Within r2SCAN-D4//ωB97X-D3(BJ), the electron-impact fragmentation of LaF$_{3}$ gas into the cation LaF$_{2}$⁺ and the atomic anion F⁻ (remark: not checked against measurements) is found to have a thermochemical threshold energy at 0 K of 8.97 eV.

the gas-phase dissociative electron attachment e⁻ + Zn(EtCp)2 → Zn(EtCp)⁻ (as loosely held pieces) + EtCp was studied in r2SCAN-D4//ωB97X-D3(BJ) (remark: not checked against measurements), where its thermochemical threshold energy at 0 K equals 0.64 eV.

Within PBE0-D3(BJ)//ωB97X-D3(BJ), the gas-phase dissociative electron attachment e⁻ + Si(NMe2)2(OH) → Si(NMe2)(OH) + NMe2⁻ (remark: not checked against measurements) is found to have a thermochemical threshold energy at 0 K of 1.51 eV.

Within B2GP-PLYP-D3(BJ)//ωB97X-D3(BJ), the gas-phase electron-impact dissociative ionization e + MgBr(OH) → Mg(OH)⁺ + Br + 2e (remark: not checked against measurements) is found to have a thermochemical threshold energy at 0 K of 11.59 eV.

Within r2SCAN-D4//ωB97X-D3(BJ), the gas-phase dissociative ionization e⁻ + Se(NMe2) → Se⁺ + NMe2 + 2 e⁻ (remark: not checked against measurements) is found to have a thermochemical threshold energy at 0 K of 12.24 eV.

the gas-phase dissociative electron attachment e⁻ + MgCl(NMe2) → Mg(NMe2) + Cl⁻ was studied in r2SCAN-D4//ωB97X-D3(BJ) (remark: not checked against measurements), where its thermochemical threshold energy at 0 K equals 1.17 eV.

Within PBE0-D3(BJ)//ωB97X-D3(BJ), the gas-phase dissociative electron attachment e⁻ + ZnCl2(OMe2) → ZnCl2⁻ + Me2O (remark: not checked against measurements) is found to have a thermochemical threshold energy at 0 K of -0.45 eV.

Within CCSD(T)//ωB97X-D3(BJ), the AsOBr + Br⁺ + 2e⁻ channel in the electron ionization of gas-phase AsOBr$_{2}$ (remark: not checked against measurements) is found to have a thermochemical threshold energy at 0 K of 12.37 eV.